{"compound": "delafossite LaCuO2", "space_group": "R-3m", "system": "+2.4% biaxial strain in the (0001) plane, other dimensions held", "method": "DD-r²SCANH", "calculated minimum direct band gap [eV]": 4.776}
{"compound": "zinc molybdenum nitride ZnMoN₂", "space_group": "P6₃/mmc, hexagonal", "system": "-0.5% biaxial strain parallel to (0001)", "method": "DFT-HSE06", "calculated minimum direct band gap [eV]": 2.380}
{"compound": "indium tungsten oxide In₆WO₁₂", "space_group": "R3̄, rhombohedral", "system": "uniaxial ε_[0001] = -3.6%, ε_⊥ = 0", "method": "PBE0", "calculated minimum direct band gap [eV]": 4.706}
{"compound": "Mg2ZrO4", "space_group": "Pbam", "system": "on the lattice of Mg2TiO4", "method": "vdW-DF-cx", "calculated minimum direct band gap [eV]": 3.723}